DFT results

Ba2OI2 (Ibam) / r²SCAN+rVV10 / convex hull distance ΔE_hull: 0.0 meV per atom / E_coh per atom: 4.55 eV atom⁻¹ / calculated density: 5.10 g/cm^3 / spin-orbit-corrected formation energy per atom: -2.495 eV atom⁻¹